Computed values

Formula, Symmetry, Case, Functional, Remark, Result
HfAu₄Cd, C2/m, -, GAM, -, heat of formation -0.19 eV/atom
Hf₄CoP, P4/mcc, -2.25% uniaxial strain along [001], LAK, -, mean density of states in a window of roughly ±0.4 eV centred on E_F 0.855 states/eV per atom
Ga₄NP₃, P3m1, at 3 GPa, vdW-DF3-opt1, -, atomic volume 17.5 Å³ per atom
MgLiCuSnSTe₃, P1, -, DFT (r2SCAN), -, heat of formation -0.67 eV/atom
ZrTiPd₂Si₂, P4̄m2, -, N12, -, heat of formation -0.68 eV/atom
LaBi, P4/mmm, on the lattice of LaSb, N12, -, single-crystal elastic constant C33 121.6 GPa; single-crystal elastic constant C44 15.05 GPa; Poisson's ratio ν_H in the Hill approximation 0.331
fcc iron, -, "-1.5% uniaxial strain along [110], other dimensions held", AM05, doubtful, strain energy -22.99 meV/atom; stress along the uniaxial loading direction (positive for tension) 18.36 GPa
La₄PTe₂S, P2/m, -, DFT-PBEsol, -, "mean density of states in a window of roughly ±0.2 eV centred on E_F 0.447 states/eV per atom; polycrystalline shear modulus in the Voigt-Reuss-Hill approximation 37.23 GPa; VRH-averaged elastic modulus E 95.03 GPa; Poisson's ratio ν_H in the Hill approximation 0.276; speed of sound (longitudinal, polycrystalline) 4.383 km s⁻¹; transverse wave speed c_T in a polycrystalline solid 2.436 km s⁻¹"
Sc₄RhCo₃, P4/mmm, -, DFT (r2SCAN), -, cell parameter a 3.138 Å; lattice parameter c 12.50 Å; mass per unit volume 6.198 g cm⁻³; average nearest-neighbor distance ⟨d_NN⟩ 2.706 Å
Pt₂GeSn, Fdd2, -, DFT-PBEsol, -, heat of formation -0.52 eV/atom
LaPd4Al3, C2/m, -1% biaxial strain in the (0001) plane, hybrid DFT (HSE06), -, mean density of states in a window of roughly ±0.2 eV centred on E_F 0.373 states/eV per atom
Co2NiAl3, P4/mmm, -, DFT-PBEsol, -, mean density of states in a window of roughly ±0.2 eV centred on E_F 0.586 states/eV per atom
Sc6Sn2N, P-3m1, -, r²SCAN+rVV10, doubtful: it includes the strain energy of another functional's geometry, heat of formation -0.97 eV/atom
θ-aluminum oxide, -, +2.4% uniaxial strain along [100], BEEF-vdW, -, electron effective mass 0.38 m0
Pb2SnS3, Pmmn, -1% biaxial strain in the (001) plane, hybrid DFT (HSE06), -, distance from lead to the furthest atom in its first coordination sphere 3.329 Å; out-of-plane strain ε_⊥ for the (001) orientation 0.073 %
AlB5N6, P3m1, at 9 GPa, DFT (r2SCAN), -, calculated band gap E_g 3.73 eV
CrCo₆Sn, P4/mmm, -, rVV10, doubtful, atomic volume 12.0 Å³ per atom
CdHg₃Zn₃Te₇, R3m, -2.4% biaxial strain in the (0001) plane, hybrid DFT (HSE06), -, calculated minimum direct energy gap 0.720 eV
Ga₄Al₂N₅As, Cm, -, PET-OMAD-S (machine-learned potential), -, "polycrystalline shear modulus in the Voigt-Reuss-Hill approximation 79.64 GPa; VRH-averaged elastic modulus E 202.9 GPa; Poisson's ratio ν_H in the Hill approximation 0.274; empirical-model Hv 12.03 GPa; speed of sound (longitudinal, polycrystalline) 6.992 km s⁻¹; transverse wave speed c_T in a polycrystalline solid 3.902 km s⁻¹"
WCoRu3, Cm, -, DFT (r2SCAN), -, calculated band gap E_g 0.00 eV
NiAl2, Fm-3m, on the lattice of PdAl2, DFT-PBEsol, -, bulk modulus 65 GPa
MgMnSi, P4/nmm, +2.4% uniaxial strain along [001], rVV10, -, net spin moment 0.58 μ_B/atom
NbWCu2Al4, C222, C222 order, SOGGA, -, mean density of states in a window of roughly ±0.4 eV centred on E_F 0.592 states/eV per atom
barium aluminate (BaAl₂O₄), P6₃22, +1.2% uniaxial strain along [0001], MS2, -, electron effective mass 0.45 m0
Sr₅Ga₅Si, P6̄m2, -, DFT-PBEsol, -, mean density of states in a window of roughly ±0.4 eV centred on E_F 0.367 states/eV per atom
Ni₃HgAl₂, P4/mmm, -, hybrid DFT (HSE06), doubtful: it includes the strain energy of another functional's geometry, heat of formation -0.46 eV/atom
Cu₄Ag₂PdIn₃Sn₂, Pm, -, DFT (r2SCAN), -, atomic volume 19.4 Å³ per atom
La8P4Se2S, C2/m, -2.4% uniaxial strain along [010], MACE-MPA-0 (machine-learned potential), -, strain energy 7.547 meV/atom; stress along the uniaxial loading direction (positive for tension) -3.585 GPa
V5Mo4, P-3m1, on the lattice of Nb5Mo4, DFT-PBEsol, -, mean density of states in a window of roughly ±0.2 eV centred on E_F 1.162 states/eV per atom
Au₄Ni, I4/mmm, -, DFT (r2SCAN), -, mass per unit volume 17.44 g cm⁻³; average nearest-neighbor distance ⟨d_NN⟩ 2.741 Å; cell parameter a 2.938 Å; lattice parameter c 18.68 Å; average Ni-site bond length (12 nearest neighbors) 2.733 Å
CaGeSe₂O₈, R3̄m, -, EV93, -, calculated band gap E_g 2.16 eV
C₂H₄N₂S₂, P2₁/c, at 4 GPa, vdW-DF-cx, -, electron effective mass 1.56 m0